crystal  symmetry  system  functional  remark  result
TiSn2O6  P312, trigonal  -  rigid-ion Morse (force field)  doubtful: a label or description may not fit the structure that was computed  energy relative to the P-31m order with 67% unlike pairs -65.14 meV/atom
omega-phase titanium  -  shear strain of +3.6% between the [11-20] and [1-100] directions  OFR2  -  density of states within about 0.2 eV of the Fermi level 0.905 states/eV per atom; mean Fermi velocity 2.135 10⁵ m/s; energy relative to the unstrained cell 4.503 meV/atom; shear stress 2.317 GPa
ZrAg3  P4/nmm, tetragonal  -  HSE06  -  calculated band gap 0.0 eV
TiAlB4  P6/mmm, hexagonal  -1.5% isotropic strain within the (11-20) plane  r²SCAN  -  volume 8 Å³ per atom
antiperovskite Ba3SnO  -  +1.5% isotropic strain within the (001) plane  r²SCAN  -  density 5.441 g/cm³; mean distance to the nearest neighbour 2.969 Å; shortest distance from O to its first shell of neighbours 2.710 Å; longest distance from O to its first shell of neighbours 2.774 Å; strain normal to the (001) plane -0.876 %
CH8N4O4S  P-1, triclinic  at 1.5 gigapascals  optB88-vdW  doubtful  mean electron mass 5.11 electron masses
Sc6In2CN  P4/mmm  -  r²SCAN  -  lattice constant a 4.507 Å; lattice constant c 9.013 Å; density 4.766 g/cm³; mean distance to the nearest neighbour 2.434 Å; shortest distance from C to its first shell of neighbours 2.253 Å; longest distance from C to its first shell of neighbours 2.266 Å
Zr2WTe6  C2/m, monoclinic  -  HSE06  doubtful: it includes the strain energy of another functional's geometry  energy of formation -0.6 eV per atom
BaCaPb4  Pnma, orthorhombic  +4.5% isotropic strain within the (010) plane  r²SCAN  -  longest distance from Ca to its first shell of neighbours 3.979 Å; strain normal to the (010) plane -3.444 %
TaCuSi  P63/mmc, hexagonal  constrained to the HfCuSi lattice  HSE06  -  density of states within about 0.2 eV of the Fermi level 0.320 states/eV per atom; shear modulus (Hill average) 43.31 GPa; Young's modulus (Hill average) 117.1 GPa; elastic constant C11 205.7 GPa; elastic constant C12 77.76 GPa; elastic constant C13 125.2 GPa
CdGeN2  I-42d  -  HSE06  -  calculated smallest direct gap 2.115 eV
Cr2HgN  Pmmn, orthorhombic  -  PBEsol  -  energy of formation -0.2 eV per atom
TaNbCo3Al3  P4mm, tetragonal  +2% isotropic strain within the (001) plane  SCAN  doubtful: the average over energy may be far from the value at the Fermi level itself, and can even change the other way  density of states within about 0.2 eV of the Fermi level 0.812 states/eV per atom
Ni3Cu5  P4mm, tetragonal  [110] axis strained uniaxially by +2%  EAM (force field)  -  volume 12 Å³ per atom
SrNi3O4  Cmmm, orthorhombic  constrained to the SrCu3O4 lattice  WC  -  net moment 0.3 μB per atom
LuCuCoP2  I-4m2, tetragonal  -  mBEEF  -  energy of formation -0.7 eV per atom
Pb3Cd3SeTe5  Cm  -  MACE-MPA-0 (machine-learned potential)  without LO-TO splitting  top optical phonon 149 cm⁻¹
NaBiHf2O6  C2/m, monoclinic  -  HSE06  -  calculated band gap 4.3 eV
Mn4Pd3Ni  I4/mmm, tetragonal  -  MACE-MPA-0 (machine-learned potential)  doubtful: it relaxed to a cell whose proportions differ from the given one's by over 8%  lowest optical phonon at the zone centre (negative if imaginary) 103.9 cm⁻¹
vanadium ditelluride  P63mc, hexagonal  at 0.5 gigapascals  r2SCAN+rVV10  -  density of states within about 0.2 eV of the Fermi level 0.698 states/eV per atom; spin polarisation near the Fermi level 74.69 %
Cs2RbTaS2Se2  P2  -  PET-OMat-S (machine-learned potential)  -  energy of formation -1.2 eV per atom
CH8N4O4Te  P-1, triclinic  -  rVV10  -  hole mass (harmonic mean over directions) 2.772 m_e
La3AsS3  P21/m  +1.6% uniaxial strain along [001]  MACE-MPA-0+D3(BJ) (machine-learned potential)  -  volume 28 Å³ per atom
ZrIr6Al  P4/mmm  +1% uniaxial strain along [001]  r2SCAN+SOC  -  density of states within about 0.2 eV of the Fermi level 0.786 states/eV per atom; energy relative to the unstrained cell 1.065 meV/atom; uniaxial stress, positive in tension 2.202 GPa